rev-vdW-DF2 predicts that a Bi dopant on a Sn site (Bi_Sn) (next to 3 S and 3 Se) in trigonal Sn2TiS3Se3 [P3m1] (25% Bi) has a D(E) averaged from about 0.4 eV below to about 0.4 eV above EF of 0.276 states/eV per atom.

GGA-PBEsol predicts that face-centered cubic Rh has a D(E) averaged from about 0.4 eV below to about 0.4 eV above EF of 1.339 states/eV per atom.